{"formula": "F12Pb4Rb3", "sg": "Im-3, No. 204", "xc": "r²SCAN", "DOS at the Fermi level (SOC included) [per eV per atom]": 0.16}
{"formula": "Ba3NaO6Os", "sg": "R-3c, No. 167", "xc": "r²SCAN", "magnitude of the spin contribution to the osmium magnetic moment in the presence of SOC [Bohr magnetons]": 1.32}
{"formula": "α-potassium carbonate", "xc": "r²SCAN shifted to the HSE06 gap", "direct absorption onset at α = 1 μm⁻¹ [eV]": 6.89, "calculated blueshift of the absorption onset from the bandgap [eV]": 1.66, "direct absorption onset at α = 10 μm⁻¹ [eV]": 8.34, "optical absorption coefficient for vertical transitions at a wavelength of 589 nm [per μm]": 0.00, "ideal solar cell efficiency η (thickness L = 0.5 μm, direct absorption) [%]": 0.0}
{"formula": "CdLi2S4U", "sg": "P2/m, No. 10", "xc": "r²SCAN", "energy above the convex hull [meV atom⁻¹]": 31, "atomisation energy per atom [eV atom⁻¹]": 4.13, "ρ_calc [g cm⁻³]": 5.10}
{"formula": "Rb3NaHg2H8", "sg": "P-3m1", "xc": "r²SCAN", "ΔH_f [eV atom⁻¹]": -0.2}
{"formula": "Ga4La3Pd4", "sg": "Immm, No. 71", "xc": "r²SCAN", "average Bader volume of La [Å^3]": 22.6, "average Bader volume of Pd [Å^3]": 23.0, "average Bader volume of Ga [Å^3]": 19.2}
{"formula": "Ga3Ir2RhTi3", "sg": "P-62m, No. 189", "xc": "r²SCAN", "volume per atom [Å³/atom]": 15}
{"formula": "LaIr2GaSi", "sg": "P4/nmm", "xc": "r²SCAN", "wavelength of the dip in reflectivity [nm]": 600, "R at the reflectance dip [%]": 44}
{"formula": "CoMgScY", "sg": "P4mm, No. 99", "xc": "r²SCAN", "number of 4d electrons per yttrium atom in filled states": 2.4, "centroid of the occupied Y 4d PDOS (E_F = 0) [eV]": -1.63, "number of 3d electrons per scandium atom in filled states": 2.0, "centroid of the occupied Sc 3d PDOS (E_F = 0) [eV]": -1.50, "number of 3d electrons per cobalt atom in filled states": 7.8, "centroid of the occupied Co 3d PDOS (E_F = 0) [eV]": -2.10}
{"formula": "AgF6Mn", "sg": "I4/mmm, No. 139", "xc": "r²SCAN+U shifted to the HSE06 gap", "static index of refraction (electronic only)": 1.78, "high-frequency dielectric constant": 3.17, "n(589 nm)": 1.97, "double refraction at long wavelengths": 0.151, "double refraction for 589 nm light": 0.321, "direct absorption onset at α = 1 μm⁻¹ [eV]": 2.21}
{"formula": "Cu2Se4Ta", "sg": "P-42m, No. 111", "xc": "HSE06", "largest absolute integrated magnetization in any Se atomic sphere [Bohr magnetons]": 0.13, "largest absolute integrated magnetization in any Cu atomic sphere [Bohr magnetons]": 0.12}
{"formula": "C3H2AgN3O3", "sg": "P21/c, No. 14", "xc": "r²SCAN+rVV10", "average net Bader charge per Ag atom [e]": 0.76, "average net Bader charge per C atom [e]": 1.00, "average net Bader charge per O atom [e]": -0.78, "average net Bader charge per N atom [e]": -0.82, "average net Bader charge per H atom [e]": 0.51}
{"formula": "Ge5La5Pd2", "sg": "C2/m, No. 12", "xc": "r²SCAN", "imaginary part of the interband dielectric function at 3 eV": 13, "imaginary part of the interband dielectric function at 5 eV": 8.4}
{"formula": "CoTa8", "sg": "I4/mmm, No. 139", "xc": "r²SCAN", "NN Ta–Co separation [angstrom]": 2.77, "shortest Ta–Ta bond length [angstrom]": 2.81}
{"formula": "KRaS4Ta", "sg": "P21/m, No. 11", "xc": "r²SCAN+rVV10", "NN Ta–S separation [angstrom]": 2.26, "NN K–S separation [angstrom]": 3.23, "NN Ra–S separation [angstrom]": 3.23}
{"formula": "Ga2Ir2MgSr", "sg": "P-3m1, No. 164", "xc": "r²SCAN", "real part of the dielectric function at 633 nm": -2.5, "dielectric loss factor ε″ at 633 nm wavelength": 14}
{"formula": "CeS4SmTl2", "sg": "P2/m, No. 10", "xc": "r²SCAN+rVV10", "density of states effective mass for electrons [m0]": 4.0, "conduction-band effective DOS at 300 K [cm^-3]": 2e+20, "energy separation to the next conduction band of the same spin [eV]": 0.00, "opposite-spin CB edge relative to the overall CB minimum [eV]": 0.21, "effective hole mass for density of states calculations [m0]": 13, "effective density of states for holes at T = 300 K [cm^-3]": 1.1e+21}
{"formula": "Cu3Ga4Sc2", "sg": "Cmce, No. 64", "xc": "r²SCAN", "colour parameter L*": 79, "a* (CIELAB colour)": 4, "b* (CIELAB color)": 7, "metric chroma C*_ab": 9}
{"formula": "As4Cu2ScY", "sg": "P4mm, No. 99", "xc": "r²SCAN", "absorption cross section per unit volume of a small sphere in water from 400 to 700 nm [μm²/μm³]": 15, "absorption cross section per unit volume of a small sphere in water from 700 to 1350 nm [μm²/μm³]": 5.5}
{"formula": "F5KNaNbO", "sg": "P4/nmm, No. 129", "xc": "r²SCAN", "K-site V_zz [×10²¹ V/m²]": 0.44, "EFG asymmetry (K)": 0.00, "absolute value of eQV_zz/h at the potassium nucleus [MHz]": 0.646, "max. NQR freq. (K) [MHz]": 0.323, "Na-site V_zz [×10²¹ V/m²]": -0.67, "EFG asymmetry (Na)": 0.00}
{"formula": "CNSn2Zr4", "sg": "P-3m1, No. 164", "xc": "r²SCAN", "absorption cross section per unit volume of a small sphere in water from 400 to 700 nm [μm²/μm³]": 15, "absorption cross section per unit volume of a small sphere in water from 700 to 1350 nm [μm²/μm³]": 6.7}
{"formula": "GePdSr2", "sg": "Amm2, No. 38", "xc": "r²SCAN", "average net Bader charge per Sr atom [e]": 1.31, "average net Bader charge per Pd atom [e]": -1.35, "average net Bader charge per Ge atom [e]": -1.27}
{"formula": "Y2SeS", "sg": "R-3m", "xc": "r²SCAN", "light transmittance τ_v of a 10 nm layer [%]": 59, "spectral width of the indefinite-permittivity range [eV]": 0.54, "absorptive part ε_2 of the interband dielectric function averaged from 800 to 2500 nm": 25}
{"formula": "AcH(CN2)", "sg": "Cmcm", "xc": "r²SCAN", "calculated E_gap [eV]": 3.9}
{"formula": "HfPtScZn", "sg": "F-43m, No. 216", "xc": "r²SCAN", "bandgap calculated with spin–orbit coupling (SOC) [eV]": 0.00}
{"formula": "K2GeOS2", "sg": "C2/m", "xc": "r²SCAN+rVV10", "energy separation between the two highest valence bands [eV]": 0.02}
{"formula": "As8Cu5Y4", "sg": "Amm2, No. 38", "xc": "r²SCAN", "Fermi-level density of states [per eV per atom]": 0.13}
{"formula": "Cu2RuSc4", "sg": "R-3m, No. 166", "xc": "r²SCAN", "NN Sc–Cu separation [angstrom]": 2.68, "NN Sc–Ru separation [angstrom]": 2.73}
{"formula": "LaMgNiFeO6", "sg": "Pc", "xc": "r²SCAN+U", "elastic constant C11 [GPa]": 288, "elastic constant C12 [GPa]": 124, "elastic constant C13 [GPa]": 115, "elastic constant C22 [GPa]": 290, "elastic constant C23 [GPa]": 107, "elastic constant C33 [GPa]": 270}
{"formula": "OPtTi3", "sg": "Cmcm, No. 63", "xc": "r²SCAN", "3d-projected local density of states at the Fermi level per eV per titanium atom": 0.94, "5d-projected local density of states at the Fermi level per eV per platinum atom": 0.29, "2p-projected local density of states at the Fermi level per eV per oxygen atom": 0.044}
{"formula": "Ag9Ba3Ga2", "sg": "Immm, No. 71", "xc": "r²SCAN", "ρλ product along the least favorable axis [×10⁻¹⁶ Ω m²]": 25.8}
{"formula": "Na2PdSe2", "sg": "Immm", "xc": "r²SCAN", "energy separation between the two highest valence bands [eV]": 0.15}